Computed values

formula	system	theory	remark	result
MoN(CO)(ads) → MoN(ads) + CO(ads) on Mo(110)	-	RPBE//rev-vdW-DF2	the saddle is mainly another motion than the bond's breaking	energy barrier for the surface reaction from the adsorbed initial state 0.62 eV
SiFCH₃(ads) → CH₃(ads) + SiF(ads) on Ru(0001)	-	RPBE//rev-vdW-DF2	-	energy barrier for the surface reaction from the adsorbed initial state 0.44 eV
reaction HiPr-amd* → iPr-amd* + H* on Si-terminated NiSi2(111)	HiPr-amd: N,N'-diisopropylacetamidine, iPr-amd: N,N'-diisopropylacetamidinate	optB88-vdW//rev-vdW-DF2	the same calculation in rev-vdW-DF2 missed its lab check	energy barrier for the surface reaction from the adsorbed initial state 0.77 eV; transition-state energy relative to the gas-phase reactant -0.77 eV
Ti(NH₂)F₂* → Ti(NH₂)F* + F* on N/Ti-terminated TiN(100)	-	rev-vdW-DF2	this method missed its lab check	energy barrier for the surface reaction from the adsorbed initial state 1.38 eV